Calculated properties

## wurtzite ZnO (P63mc), N on O's site next to Na on Zn's site, charge -1, spin 1/2, about C3v symmetry, nucleus: Zn with 4 O at 1.97 to 2.00 Å, 2.89 Å from the atom with the most spin
DD-PBE0 on HSE06 geometries results
C_Q(⁶⁷Zn): 6.09 MHz
site spin magnetisation (Voronoi-cell integration): 0.004 electrons

## beta-gallia (C2/m, #12), C_O–Zn_Ga, charge 0, spin 1/2, on the Ga site with 4 O at a mean 1.84 Å and the O site with 3 Ga at a mean 1.87 Å, about C1 symmetry, nucleus: Zn with 3 O at 1.88 to 1.95 Å and 1 C at 2.15 Å, part of the defect, 2.15 Å from the atom with the most spin
PBEsol on HSE06 geometries results
C_Q(⁶⁷Zn): 31.4 MHz
site spin magnetisation (Voronoi-cell integration): 0.113 electrons

## aluminum nitride, Ga_Al–Zn_Al, charge 0, spin 1/2, about Cs symmetry, nucleus: Zn with 4 N at 1.96 to 2.21 Å, part of the defect, 2.21 Å from the atom with the most spin
r2SCAN on HSE06 geometries results
C_Q(⁶⁷Zn): 52.4 MHz
site spin magnetisation (Voronoi-cell integration): 0.056 electrons

## bixbyite indium sesquioxide (Ia-3, #206), Ge_In–Zn_In, charge +1, spin 1/2, on the In site with 6 O at a mean 2.18 Å and the In site with 6 O at a mean 2.19 Å, about C1 symmetry, nucleus: Zn with 5 O at 2.04 to 2.19 Å, part of the defect, 2.19 Å from the atom with the most spin
DD-PBE0 on HSE06 geometries results
remark: a lower, rearranged state exists
C_Q(⁶⁷Zn): -14.7 MHz
site spin magnetisation (Voronoi-cell integration): 0.007 electrons

## monoclinic IGZO (P2/m, #10), W_In–F_i, Ga and Zn ordered in rows, charge +1, spin 1/2, on the In site with 6 O at a mean 2.19 Å, about Cs symmetry, nucleus: Zn with 4 O at 1.96 to 2.05 Å, 3.52 Å from the atom with the most spin, mean of 2 alike
r2SCAN on HSE06 geometries results
remark: sensitive to the k-mesh
C_Q(⁶⁷Zn): 10.7 MHz
site spin magnetisation (Voronoi-cell integration): 0.001 electrons